Computed values

## surface reaction AlI3* → AlI2* + I* on NiAl (110), Al/Ni-terminated, carrying 3.0 EtCp per nm² beforehand, 1.64 nm² cell
harmonic transition-state theory on optB88-vdW//rev-vdW-DF2 results
remark: the same calculation in rev-vdW-DF2 missed its lab check on clean surfaces' barriers; the saddle has no imaginary mode on a rigid slab; any barrier to entering the layer is left out; may be too fast, as any rise to the separated fragments isn't counted
log10 of the reaction probability per collision from the gas (300 °C, if the layer doesn't block it): -0.7